DFT results

We ran optB88-vdW//rev-vdW-DF2 on SiCl₂CH₃* dissociation into SiClCH₃* and Cl* on the Si-terminated C49-TiSi₂(021) surface (a < c < b) (remark: not checked against measurements) and found that its energy change of the surface reaction, each species adsorbed on its own is -0.41 eV.